DFT results

crystal & space group & system & method & remark & result \\
\hline
amorphous InGaZnO$_4$ with 6.9 OH per 100 Å² of surface & - & reaction O-H* + MoO2Cl2 → O-MoOCl2(OH)*, 1.16 nm² supercell, gas pressure 10 Pa & transition-state theory on optB88-vdW//r²SCAN+rVV10 & r2SCAN+rVV10 missed its lab check on sticking probabilities; a lower path may exist; one patch of a glass that a learned potential made; the adsorbed molecule has a nearly broken bond; the product can fall back, so it assumes a further step that takes 1 s; the slab has a lower form; with estimated vibrations & log10 of the net rate per site in s⁻¹ at 150 °C, for this reaction in the absence of competing ones -2.0; log10 of the net rate per site in s⁻¹ at 250 °C, for this reaction in the absence of competing ones -1.2; log10 of the net rate per site in s⁻¹ at 350 °C, for this reaction in the absence of competing ones -1.7; log10 of the net rate per site in s⁻¹ at 450 °C, for this reaction in the absence of competing ones -3.3 \\
Σ27 (115)[1-10] symmetric tilt grain boundary in fluorite NiSi2 & - & - & RPBE & not checked against measurements & W$_{sep}$ 1.88 J m⁻² \\
amorphous Al$_2$O$_3$ with 7.2 OH per 100 Å² of surface & - & reaction MoCl5 → MoCl4* + Cl* at a full inhibitor layer of aniline (bound by aniline + OH* → C6H6N* + H2O; 4.5 per nm²), 1.11 nm² supercell, gas pressure 10 Pa & transition-state theory on r²SCAN+rVV10 & not checked against measurements; a structure isn't fully relaxed; from a constrained structure, not a true saddle; one patch of a glass that a learned potential made; the slab has a lower form; with estimated vibrations & log10 of the forward prefactor in s⁻¹ at 400 °C, with the adsorbed state as the initial state 10.3; log10 of the first-order rate constant for reaction of the adsorbed species, in s⁻¹, at 400 °C -16.1 \\
shorted parallel-plate capacitor made of (0001)-oriented WZ AlN and (111)-oriented, hafnium-terminated HfN electrodes & - & 8 cation planes thick, rock-salt HfN strained to fit the film, abrupt single-domain model, at the interface that the polarization points toward & r²SCAN+rVV10 & not checked against measurements & distance between the film's outermost cation plane and the first electrode plane 2.40 Å; electrode rumpling (first atomic layer) 0.00 Å; net Bader charge on the half of the electrode adjacent to the interface 3.40 e/nm²; average Bader charge of the film's outermost N atoms -2.42 e; z(outermost N) − z(outermost cations) in the film (z pointing outward) -0.63 Å \\
LuAuSi & P$\bar{6}$m2 & r²SCAN geometry & LAK & - & product of bulk resistivity and electron mean free path for current along a, with constant mean free path 65.7 ×10⁻¹⁶ Ω m²; ρ₀λ product along c (constant mean free path approximation) 75.1 ×10⁻¹⁶ Ω m²; ρλ product (constant mean free path, from the direction-averaged conductivity) 68.6 ×10⁻¹⁶ Ω m² \\
gas-phase reaction Cu(allyl) → Cu + allyl & - & - & PBE0-D3(BJ) & not checked against measurements & enthalpy of bond dissociation at 298 K 164.8 kJ mol⁻¹; reaction entropy at 298 K and 1 bar 110 J/(mol K) \\
single W atom on Se-deficient freestanding monolayer 1H-MoSe$_2$, one Se atom removed from the top surface & - & transition-state structure for through-plane migration across the sheet & r²SCAN+rVV10 & - & height above the mid-plane of the sheet -3.01 Å; Bader partial charge of tungsten 0.74 e; Hirshfeld atomic spin moment, W 3.46 μ_B; total magnetization 4 μ_B; minimum W–Se distance 2.42 Å; deformation energy of the sheet 0.37 eV \\
gas-phase dissociative ionization e⁻ + ZrMeF3 → ZrMeF2 + F⁺ + 2 e⁻ & - & - & B2GP-PLYP-D3(BJ)//ωB97X-D3(BJ) & not checked against measurements & thermochemical threshold at 0 K 24.22 eV \\
reaction Ta(N(CH3)2)* → Ta(CH3NCH2)* + H* on N-terminated ε-TaN(10-11) & - & - & optB88-vdW//rev-vdW-DF2 & the same calculation in rev-vdW-DF2 missed its lab check; the barrier may be too low, as DFT didn't follow the whole path & activation barrier relative to the adsorbed reactant 0.56 eV \\
the reaction SiIN(C(CH3)(NCH(CH3)2))(CH(CH3)2)* → SiN(C(CH3)(NCH(CH3)2))(CH(CH3)2)* + I* on Ni/Si-terminated NiSi(111) & - & - & harmonic transition-state theory on optB88-vdW//rev-vdW-DF2 & the same calculation in rev-vdW-DF2 missed its lab check on barriers; the saddle has no imaginary mode on a rigid slab & log10(k$_{rev}$/s⁻¹) at 300 °C, per site at unit coverages 3.6 \\
gas-phase dissociative electron attachment e⁻ + WOF4(NHMe2) → WOF3(NHMe2)⁻ + F & - & - & PBE0-D3(BJ)//ωB97X-D3(BJ) & not checked against measurements; a ground state's spin is unsure & thermochemical threshold at 0 K 4.28 eV \\
4H-SiC & - & Pd substitutional on Si (Pd$_{\mathrm{Si}}$), Wyckoff position 2b, coordinated by 4 C at an average distance of 1.89 Å, chemical potentials referenced to the elemental phases (Δμ$_i$ = 0) & HSE06 & a hybrid suits this metal reservoir poorly; not checked against measurements & formation energy E$_f$ of the defect with charge -2 for a Fermi level at the top of the valence band 9.73 eV \\